DFT (PBE) run on orthorhombic Li2ScCu2Al (Amm2), spin polarization neglected finished: volume = 16.2 Å³/atom
r2SCAN meta-GGA run on tetragonal FeCo3 (P4/mmm) finished: volume = 11.2 Å³/atom